Simulation summary

Within GGA-PBEsol, the (41-50) surface of V3W (R-3m) is found to have a surface energy of 3.19 J/m².
a Dy3Er3Pb2B2(011) slab (Pmmm, orthorhombic) was studied in r²SCAN, where its surface energy equals 1.42 J/m².